First-principles data

[r²SCAN+rVV10 with HSE06 band edges] Pm-3m YAg(111) on I-42m Cu2CdSiTe4(001) (remark: this method failed a lab check: a barrier's change between two metals on one substrate): Schottky barrier height for electrons = 0.91 eV, Schottky barrier height for holes = 0.23 eV
[r²SCAN with hybrid band edges] amorphous Ta0.6Si0.4O2.3 on a Si substrate (remark: a learned potential made the glass; this method failed its lab check): conduction band offset (CBO, Ta0.6Si0.4O2.3 relative to Si) = 0.923 eV, valence band offset (VBO, barrier for holes) = 4.34 eV
[r²SCAN+rVV10 with HSE06 band edges] Pd(111)/BaTiF6(11-20) (remark: this method failed a lab check: a barrier's change between two metals on one substrate): Schottky barrier height for electrons = 0.87 eV, Schottky barrier height for holes = 5.77 eV
[r²SCAN+rVV10 with HSE06 band edges] I-4 Ti3Ge(110) on F-43m ZnTe(110) (remark: this method failed a lab check: a barrier's change between two metals on one substrate): Schottky barrier height for electrons = 1.10 eV, Schottky barrier height for holes = 0.93 eV